Q: What does HSE06 give for Ba2SrY4O9 in R3 (remark: doubtful: it includes the strain energy of another functional's geometry)?
A: The E_mix (ref. Sr3Y4O9 and Ba3Y4O9, both R3) is 11.85 meV per atom.